Formula & System & Theory & Remark & ε(+1/-1) − E$_{VBM}$, Si$_{0.25}$Ge$_{0.75}$ [eV] \\
\hline
interstitial H near the interface of SiO2 on relaxed Si0.25Ge0.75(001) & 8.6 Å into the Si0.25Ge0.75 from interface 1, bonded to 1 Ge + 1 Si at charge +1, bonded to 1 Si at charge -1 & TASK & one site in one model; the same calculation in HSE06 missed its lab check & 0.24 \\